Calculated properties

MgPt$_5$ (#65), hydrogen interstitial defect / r2SCAN meta-GGA / binding energy of an extra hydrogen atom to the host lattice: -0.43 eV / relaxation volume of one H interstitial: 4.6 Å^3 / ΔM$_{tot}$ of the cell on adding one H atom: 0.00 Bohr magnetons
Er$_4$GeTe$_3$ (#65) / r²SCAN+rVV10 / mean atomic volume: 27.1 Å3/atom
YZrF$_7$ (#4) / an optimally tuned hybrid (PBE-based, with a spin-orbit correction) / offset of the lowest direct gap above the band gap, calculated with the optimally tuned hybrid: 0.02 eV
Y$_4$HfN$_5$(130) slab (#87) / r2SCAN meta-GGA / E$_{surf}$: 1.23 J/m²
Y$_4$Al$_2$N (#139) / DFT (PBEsol) / magnetic moment per atom: 0.00 μ_B/atom
Sc$_2$O$_2$Te (#139) / r2SCAN meta-GGA / ρ$_{calc}$: 5.11 g cm⁻³ / energy relative to the most stable decomposition products: 47 meV per atom / crystal binding energy relative to isolated atoms: 6.21 eV per atom
Ag2Se (Pnma), (210) surface / r2SCAN meta-GGA (remark: perhaps lowered by a distortion) / E$_{surf}$: 0.38 J/m²
U$_3$Ni$_4$Si$_4$ (#71) / r2SCAN meta-GGA / max. atomic moment: 2.12 Bohr magnetons / saturation magnetisation μ_0M_s: 0.00 T / Fermi-level spin polarization magnitude: 0.00 %
MgHg$_2$CdSe$_4$ (#121) / r2SCAN meta-GGA / shear modulus μ: 15 GPa / elastic modulus: 40 GPa
nordenskiöldine (CaSn(BO$_3$)$_2$) / HSE06 with spin-orbit coupling where it matters, at 300 K / density of states effective mass for electrons m$_{de}$ with the HSE06 hybrid functional: 0.71 m_0
BaZn2O3 (Immm) / HSE06 hybrid DFT / calculated smallest direct gap: 3.69 eV
ZrCuSn (Pnma) / r²SCAN+rVV10 / B$_0$: 126 GPa